Calculated properties

r2SCAN on r2SCAN+rVV10 geometries run on polar o-phase (Pca21) Hf0.5Zr0.5O2 (111) film with 5 layers of metal ions and vacuum on both sides, polar c axis, layer-by-layer Hf/Zr ordering, OH⁻ and H⁺ adsorbed on the positive and negative faces respectively, each at 2 per 45 Å² (remark: not checked against measurements; it may have no barrier to the lower form; sensitive to the arrangement of H; only metastable) finished: E_vac(P+ face) − E_vac(P− face) = 0.28 eV